DFT results

orthorhombic tantalum tungsten oxide (TaWO4) (Cmmm), N-on-O substitution (NO) (next to 2 Ta and 1 W), 1 in 16; r²SCAN; DOS near EF (about ±0.4 eV): 0.424 states/eV per atom
hexagonal ScAu3 intermetallic (P63/mmc), (0001) surface, 9.6 Å film; r²SCAN; work function Φ: 4.36 eV